Simulation summary

| Crystal | Symmetry | System | Theory | Formation energy [eV] |
|---|---|---|---|---|
| tetragonal zirconium oxide | No. 137 | neutral zirconium self-interstitial, 24-atom cell, O-rich | r2SCAN | 14.73 |